Simulation summary

Crystal & Symmetry & Case & Functional & Result \\
\hline
cubic diamond (C) & - & germanium-oxygen pair (Ge$_{\mathrm{C}}$–O$_{\mathrm{C}}$), charge -1, spin 1/2, about C1 symmetry, nucleus: C with 4 C at 1.52 to 1.55 Å, 2.29 Å from the atom with the most spin & HSE06 & ¹³C Fermi contact term a 57.4 MHz; ¹³C anisotropic hyperfine parameter b (A∥ = a + 2b) 4.99 MHz; net spin within the atom's Voronoi cell 0.046 electrons; l = 0 projected spin population in the atom's PAW sphere 0.008 electrons; PAW-sphere p spin population of the atom 0.023 electrons \\
4H-SiC & P63mc & C on Si's site next to Mg on Si's site, 4H polytype, charge +1, spin 3/2, on the hexagonal site of Si and the quasi-cubic site of Si, about Cs symmetry, nucleus: C with 3 C at 1.42 to 1.55 Å, part of the defect, 2.71 Å from the atom with the most spin & PBEsol on HSE06 geometries & ¹³C Fermi contact term a 3.20 MHz; ¹³C anisotropic hyperfine parameter b (A∥ = a + 2b) -0.30 MHz; net spin within the atom's Voronoi cell 0.001 electrons \\